We ran r²SCANh on Cr2V2O2(BO4)(PO4) (space group C2) and found that its calculated min. direct gap is 2.43 eV, its D_calc is 4.16 g/cm^3 and its energy relative to competing phases is 41 meV/atom. When Ca5CAs2 (space group P21/m) is calculated with r2SCAN (remark: the magnetic order is undecided), the largest atomic magnetic moment is 0.10 Bohr magnetons, the magnetization is 0.00 T and the abs(P(E_F)) is 31 %. We ran HSE06 on DyK3F6 (space group P-31m) (remark: 4f levels left out) and found that its calculated bandgap is 8.3 eV. We ran r²SCAN+rVV10 on YLiTeSe (space group R3m) and found that its K_0 is 41 GPa. When MoZr2CuN4 (space group P1) is calculated with r2SCAN, the magnetic moment is 0.0 μ_B/atom. When Hf3S5 (space group I41/a) is calculated with r²SCAN+rVV10, the atomic volume is 20 Å³ per atom. We ran r2SCAN on V4MnFe2 (space group P4/mmm) and found that its elastic shear modulus is 89 GPa and its tensile modulus is 205 GPa. We ran HSE06 on Mg3Cs2Te4 (space group Ibam) and found that its calculated min. direct gap is 3.40 eV.